{"formula": "LiN2NaO6", "sg": "No. 148", "xc": "DFT-r2SCAN", "electronic dielectric constant": 2.38, "lowest optic-mode frequency ω_opt,min [1/cm]": 113, "highest optical phonon frequency for q → 0 including the nonanalytic term [1/cm]": 1494, "inverse effective dielectric constant (1/ε∞ − 1/ε_0)": 0.251}